First-principles data

Task: estimate the r2SCAN meta-GGA result for an O atom (bonded to 3 Ga; 2.73 Å from the defect) at an O vacancy holding one H (charge -1; as H on metal; the missing O was bonded to 3 Ga; nearest metals Ga at 1.4 Å, Ga at 1.9 Å, Ga at 2.0 Å, Ga at 3.2 Å and Ga at 3.5 Å) in a-InGaO (In:Ga = 1:5) (remark: not checked against measurements; a learned potential made the glass; metals trap two of the electrons, and in HSE06 such forms are almost never as stable as charge +1; without the cell's charged background, about 0.2 eV higher per unit of positive charge; with the core hole its sign may differ).
Answer: initial-state O 1s binding energy relative to the average for oxygen in the defect-free film -0.38 eV and O 1s binding energy shift in the initial-state approximation, relative to the same atom without the defect 0.17 eV